First-principles data

## Si5C3 (P-4m2, #115), 6 GPa
HSE06 results
remark: doubtful
DOS within ~0.2 eV of E_F: 0.160 states/eV per atom

## TiNb2 (Cmcm, #63)
r²SCAN+SOC results
DOS within ~0.2 eV of E_F: 1.398 states/eV per atom

## ZrNiSi3 (Cmmm, #65)
HSE06 results
DOS within ~0.2 eV of E_F: 0.165 states/eV per atom
G_VRH: 105.5 GPa
Hill Young's modulus E_H: 260.0 GPa
isotropic Poisson ratio (VRH): 0.232
polycrystalline longitudinal sound velocity: 7.588 km s⁻¹
polycrystalline transverse sound velocity: 4.483 km s⁻¹

## BaBiS3 (Pm-3m, #221)
TM results
DOS within ~0.2 eV of E_F: 0.444 states/eV per atom

## Ti2InAl (P4/mmm), +1.6% biaxial strain in the (100) plane
vdW-DF3-opt2 results
DOS within ~0.2 eV of E_F: 0.835 states/eV per atom
mean Fermi speed: 3.107 10⁵ m/s

## YNi4Cd (F-43m, #216), (001) biaxial strain, ε = +1%
r2SCAN results
DOS within ~0.2 eV of E_F: 0.674 states/eV per atom
strain energy: 1.833 meV atom⁻¹
mean in-plane normal stress in the tension-positive convention: 2.197 GPa

## TiWS2Se2 (P-3m1, #164)
rev-vdW-DF2 results
DOS within ~0.2 eV of E_F: 0.331 states/eV per atom
G_VRH: 35.68 GPa
Hill Young's modulus E_H: 86.32 GPa
c11: 159.2 GPa
c12: 20.41 GPa
c13: 21.22 GPa

## HfZrZn4 (Immm, #71)
LDA results
DOS within ~0.2 eV of E_F: 0.706 states/eV per atom